An yttrium-for-tin substitution in rutile SnO$_{2}$ (P4$_{2}$/mnm, No. 136) (charge 0, spin 1/2, about Cs symmetry, nucleus: Sn with 6 O at 2.06 to 2.08 Å, 3.63 Å from the atom with the most spin) was studied in PBEsol on HSE06 geometries (remark: the isotropic part lacks core polarization), where its isotropic ¹¹⁹Sn hyperfine coupling a equals 28.1 MHz and its axial ¹¹⁹Sn hyperfine coupling b (A∥ = a + 2b) equals -0.26 MHz.